DFT results

hybrid DFT (HSE06) run on CaLa2Ga3 (space group P4/mmm) (remark: without LO-TO splitting) finished: highest-frequency Γ mode without LO–TO splitting = 179 cm^-1
DFT (r2SCAN) run on V3Sb (space group Pm-3n), keeping the V3Ge lattice (remark: without LO-TO splitting) finished: highest-frequency Γ mode without LO–TO splitting = 339 cm^-1
DFT (PBEsol) run on ZnAlBTe4 (space group I-4) (remark: without LO-TO splitting) finished: highest-frequency Γ mode without LO–TO splitting = 524 cm^-1
DFT (PBEsol) run on V2GaC (space group P63/mmc), +3% biaxial strain in the (0001) plane (remark: without LO-TO splitting) finished: highest-frequency Γ mode without LO–TO splitting = 691 cm^-1
DFT (PBEsol) run on Ti3VCN3 (space group P4mm) (remark: without LO-TO splitting) finished: highest-frequency Γ mode without LO–TO splitting = 659 cm^-1
BLYP+D3(BJ) run on GaSF (space group R3m) (remark: without LO-TO splitting) finished: highest-frequency Γ mode without LO–TO splitting = 582 cm^-1
SevenNet-0 (machine-learned potential) run on Ta5Pt (space group C2/m), -0.75% equibiaxial strain in (100) (remark: without LO-TO splitting) finished: highest-frequency Γ mode without LO–TO splitting = 133 cm^-1
PET-MAD-S 1.6+D3(BJ) (machine-learned potential) run on Cd2Hg3STe4 (space group Cm), uniaxial strain ∥ [010]: -2.4%, transverse dimensions constant (remark: without LO-TO splitting) finished: highest-frequency Γ mode without LO–TO splitting = 264 cm^-1
hybrid DFT (HSE06) run on CrCdInF6 (space group P312) (remark: without LO-TO splitting) finished: highest-frequency Γ mode without LO–TO splitting = 510 cm^-1
hybrid DFT (HSE06) run on Ru7Pd (space group Im-3m), keeping the Fe7Pd lattice (remark: without LO-TO splitting) finished: highest-frequency Γ mode without LO–TO splitting = 298 cm^-1
rVV10 run on SnO (tin(II) oxide) (space group P63mc) (remark: without LO-TO splitting) finished: highest-frequency Γ mode without LO–TO splitting = 416 cm^-1
DFT (PBEsol) run on In4GaP4As (space group Imm2), keeping the In4GaP4Sb lattice (remark: without LO-TO splitting) finished: highest-frequency Γ mode without LO–TO splitting = 320 cm^-1
DFT (PBEsol) run on GeSb2Se2Te2 (space group R-3m), -1% equibiaxial strain in (10-10) (remark: without LO-TO splitting) finished: highest-frequency Γ mode without LO–TO splitting = 175 cm^-1
DFT (PBEsol) run on ordered SnS0.4Se0.6 (space group R-3m) (remark: without LO-TO splitting) finished: highest-frequency Γ mode without LO–TO splitting = 218 cm^-1
SevenNet-0 (machine-learned potential) run on Nb2Sn (space group Cmmm) (remark: without LO-TO splitting) finished: highest-frequency Γ mode without LO–TO splitting = 191 cm^-1
SevenNet-0 (machine-learned potential) run on In5PSb4 (space group I-4) (remark: without LO-TO splitting) finished: highest-frequency Γ mode without LO–TO splitting = 272 cm^-1
DFT (PBEsol) run on TeO3 (tellurium(VI) oxide) (space group R-3c), at 2 GPa (remark: without LO-TO splitting) finished: highest-frequency Γ mode without LO–TO splitting = 806 cm^-1
DFT (PBEsol) run on LaLuO3 (lanthanum lutetium oxide) (space group P63/mmc) (remark: without LO-TO splitting) finished: highest-frequency Γ mode without LO–TO splitting = 586 cm^-1
PET-OMat-S (machine-learned potential) run on ordered Mg0.6Zn0.4O (space group R-3m) (remark: without LO-TO splitting) finished: highest-frequency Γ mode without LO–TO splitting = 638 cm^-1
PET-MAD-S 1.6 (machine-learned potential) run on Ga6Si5 (space group R-3c), keeping the Al6Si5 lattice (remark: without LO-TO splitting) finished: highest-frequency Γ mode without LO–TO splitting = 421 cm^-1
DFT (PBEsol) run on Cu4TiTe4 (space group I-42m), at 8 GPa (remark: without LO-TO splitting) finished: highest-frequency Γ mode without LO–TO splitting = 313 cm^-1
MACE-MPA-0 (machine-learned potential) run on In3AlBi4 (space group Pm), on the lattice of In3AlSb4 (remark: without LO-TO splitting) finished: highest-frequency Γ mode without LO–TO splitting = 288 cm^-1
hybrid DFT (HSE06) run on ZrRuCoAl (space group F-43m) (remark: without LO-TO splitting) finished: highest-frequency Γ mode without LO–TO splitting = 299 cm^-1
GAM run on RuPt (space group P4/mmm), +2.25% shear strain between [100] and [001] (remark: without LO-TO splitting) finished: highest-frequency Γ mode without LO–TO splitting = 215 cm^-1